{"compound": "Ag5Sn", "space_group": "C2, monoclinic", "system": "-2% (100) biaxial strain", "method": "DFT-r2SCAN", "remark": "without LO-TO splitting", "highest-frequency Γ mode without LO–TO splitting [cm⁻¹]": 165}
{"compound": "CuMn2InTe4", "space_group": "I-42m, tetragonal", "method": "B3LYP", "remark": "without LO-TO splitting", "highest-frequency Γ mode without LO–TO splitting [cm⁻¹]": 180}
{"compound": "BeCd3S4", "space_group": "P-43m", "method": "DFT-r2SCAN", "remark": "without LO-TO splitting", "highest-frequency Γ mode without LO–TO splitting [cm⁻¹]": 454}
{"compound": "Pb4GeSn3", "space_group": "Cmm2, orthorhombic", "system": "uniaxial strain ε = +3.6% along [001]", "method": "DFT-PBEsol", "remark": "without LO-TO splitting", "highest-frequency Γ mode without LO–TO splitting [cm⁻¹]": 186}
{"compound": "In4BiSb2Se", "space_group": "I-42m", "system": "+1% biaxial strain in the (100) plane", "method": "DFT-PBEsol", "remark": "without LO-TO splitting", "highest-frequency Γ mode without LO–TO splitting [cm⁻¹]": 165}
{"compound": "MgTaRh2", "space_group": "P4/mmm, tetragonal", "method": "PET-OMAD-S (machine-learned potential)", "remark": "without LO-TO splitting", "highest-frequency Γ mode without LO–TO splitting [cm⁻¹]": 286}
{"compound": "IrGe2", "space_group": "Pnnm, orthorhombic", "method": "DFT-PBEsol", "remark": "without LO-TO splitting", "highest-frequency Γ mode without LO–TO splitting [cm⁻¹]": 270}
{"compound": "Hg2Al", "space_group": "Cmmm, orthorhombic", "method": "DFT-PBEsol", "remark": "without LO-TO splitting", "highest-frequency Γ mode without LO–TO splitting [cm⁻¹]": 168}
{"compound": "VRhZn", "space_group": "P4/nmm, tetragonal", "system": "under biaxial strain of -3% in the (001) plane, other dimensions fixed", "method": "DFT-r2SCAN", "remark": "without LO-TO splitting", "highest-frequency Γ mode without LO–TO splitting [cm⁻¹]": 372}
{"compound": "MoAu8", "space_group": "I4/mmm, tetragonal", "method": "EAM (force field)", "remark": "without LO-TO splitting", "highest-frequency Γ mode without LO–TO splitting [cm⁻¹]": 142}
{"compound": "In6WO12", "space_group": "R-3, rhombohedral", "method": "PET-OMat-S (machine-learned potential)", "remark": "without LO-TO splitting", "highest-frequency Γ mode without LO–TO splitting [cm⁻¹]": 775}
{"compound": "AgHg2GaS4", "space_group": "I-42m, tetragonal", "system": "+1% (001) biaxial strain", "method": "HISS+SOC", "remark": "without LO-TO splitting", "highest-frequency Γ mode without LO–TO splitting [cm⁻¹]": 351}
{"compound": "Au2AgCuIn2", "space_group": "P-4m2, tetragonal", "method": "DFT-PBEsol", "remark": "without LO-TO splitting", "highest-frequency Γ mode without LO–TO splitting [cm⁻¹]": 166}
{"compound": "TiHf2", "space_group": "Cmmm", "method": "PET-OMat-S (machine-learned potential)", "remark": "without LO-TO splitting", "highest-frequency Γ mode without LO–TO splitting [cm⁻¹]": 174}
{"compound": "SnGe", "space_group": "P3m1, trigonal", "system": "pressurized to 3 GPa", "method": "DFT-HSE06", "remark": "without LO-TO splitting", "highest-frequency Γ mode without LO–TO splitting [cm⁻¹]": 259}
{"compound": "InGa7Se6S2", "space_group": "P3m1", "system": "+2% uniaxial strain along [11-20], other dimensions held", "method": "MACE-MPA-0+D3(BJ) (machine-learned potential)", "remark": "without LO-TO splitting", "highest-frequency Γ mode without LO–TO splitting [cm⁻¹]": 301}